Calculated properties

CeF4(OH)(H2O)2⁻ (aq) (pentagonal bipyramidal, singlet) was studied in B3LYP-D4/C-PCM with 12 explicit outer waters, where its average first-shell Ce–F distance equals 2.202 Å, its average cerium–hydroxide bond distance equals 2.177 Å, its average cerium–water bond length equals 2.583 Å, its count of donated hydrogen bonds to outer-sphere water equals 4 and its H-bond count with outer waters (solute as acceptor) equals 8.